DFT results

iron(III) niobate (space group I4_1md) / r²SCAN / theoretical density 5.31 g/cm3 / energy relative to competing phases 31 meV atom⁻¹ / energy of cohesion 6.10 eV/atom
TaCo2B4 (space group Immm) / r²SCAN / total magnetic moment per atom 0.00 μB per atom
K3BiO4 (space group P-1) / GGA-PBE / total magnetic moment per atom 0.00 μB per atom
W3Te2SeS3 (space group Cm) / r2SCAN+D4 / volume 21.0 Å³ per atom